Calculations on Mg2Ag6Zn3 (space group C2/m) with r2SCAN yield a unscreened plasma energy of free electrons of 7.29 eV, a least unscreened plasma energy over polarisations of 6.71 eV, a lowest plasmon of 8.73 eV, a plasmonic quality −ε1/ε2 at 633 nm of 1.1, a sunlight absorbed by an opaque piece of 20 % and a daylight through a 10 nm film of 28 %.
Calculations on Nb4Ir5Sb5 (space group I-4) with r2SCAN yield an electron effective mass of 0.61 electron masses.